Computed values

r2SCAN meta-GGA run on MgCu3S2Se2 in P3m1, Ag substituting for Mg, 1 in 4 finished: near-Fermi-level density of states (DOS, window half-width ≈ 0.4 eV) = 0.642 states/eV per atom
DFT (PBEsol) run on CoSi2VZr in I-4m2, tetragonal, Ge replacing Si (Ge_Si), 10% Ge-doped finished: near-Fermi-level density of states (DOS, window half-width ≈ 0.4 eV) = 0.846 states/eV per atom, electron spin polarization in an energy window around EF = 14.77 %, net spin magnetization integrated over the cell = 9.429 μB, maximum site-projected spin moment = 0.893 μB
r2SCAN meta-GGA run on Ti2InN in P63/mmc, neutral N vacancy, 32-atom cell finished: near-Fermi-level density of states (DOS, window half-width ≈ 0.4 eV) = 0.579 states/eV per atom
r2SCAN meta-GGA run on B20 chromium monosilicide finished: near-Fermi-level density of states (DOS, window half-width ≈ 0.4 eV) = 0.918 states/eV per atom
DFT-LDA run on ZrSnSe4 in P2/m, Te substituting for Se (next to 2 Sn and 1 Zr), 1 in 16 finished: near-Fermi-level density of states (DOS, window half-width ≈ 0.4 eV) = 0.292 states/eV per atom
r²SCAN+rVV10 run on S2Se2TaW in P-6m2, hexagonal, Br replacing S (Br_S), site fraction 1/8 finished: near-Fermi-level density of states (DOS, window half-width ≈ 0.4 eV) = 0.409 states/eV per atom
RPBE run on MoN3W2 in P3m1, trigonal, Zr replacing W (Zr_W) (site 1 of 4), 25% Zr-doped finished: near-Fermi-level density of states (DOS, window half-width ≈ 0.4 eV) = 0.661 states/eV per atom
DFT (PBEsol) run on iron (Fe) in Fm-3m, cubic (remark: doubtful) finished: near-Fermi-level density of states (DOS, window half-width ≈ 0.4 eV) = 1.647 states/eV per atom, ħω_p (directional average) = 8.522 eV, direction-averaged ρλ = 3.079 10⁻¹⁶ Ω m²; vs experiment: Fe (Im-3m): plasma energy 4.1 eV
r2SCAN meta-GGA run on B27 titanium monosilicide, In replacing Si (In_Si), site fraction 1/16 finished: near-Fermi-level density of states (DOS, window half-width ≈ 0.4 eV) = 0.411 states/eV per atom
DFT (PBEsol) run on ordered Ta0.5Nb0.5N in Pmm2, orthorhombic, P replacing N (P_N) (next to 4 Nb and 2 Ta), site fraction 1/16 (remark: doubtful: the average over energy may be far from the value at the Fermi level itself, and can even change the other way) finished: near-Fermi-level density of states (DOS, window half-width ≈ 0.4 eV) = 0.102 states/eV per atom
DFT (PBEsol) run on Au2Ta5Zr in P-4m2, tetragonal (remark: doubtful) finished: near-Fermi-level density of states (DOS, window half-width ≈ 0.4 eV) = 0.945 states/eV per atom
r2SCAN meta-GGA run on WMoGe2Si2 in P4mm, neutral Ge vacancy (next to 1 Mo, 5 Si and 4 W), 24-atom cell finished: near-Fermi-level density of states (DOS, window half-width ≈ 0.4 eV) = 0.354 states/eV per atom
DFT (PBEsol) run on Si4CGe3 in R3m finished: near-Fermi-level density of states (DOS, window half-width ≈ 0.4 eV) = 0.109 states/eV per atom
DFT (PBE) run on CaHfNi10 in P6/mmm, hexagonal, Cd replacing Ni (Cd_Ni) (site 1 of 3), 10% Cd-doped finished: near-Fermi-level density of states (DOS, window half-width ≈ 0.4 eV) = 0.986 states/eV per atom, electron spin polarization in an energy window around EF = -20.40 %, maximum site-projected spin moment = 0.253 μB
revPBE run on ordered Sn0.25Si0.25Ge0.5 in P-4m2, tetragonal finished: near-Fermi-level density of states (DOS, window half-width ≈ 0.4 eV) = 0.053 states/eV per atom, ΔE_mix vs. F-43m SiGe and F-43m SnGe = 48.48 meV/atom
PW91 run on ordered Sn0.4Si0.1Ge0.5 in Imm2, orthorhombic finished: near-Fermi-level density of states (DOS, window half-width ≈ 0.4 eV) = 0.106 states/eV per atom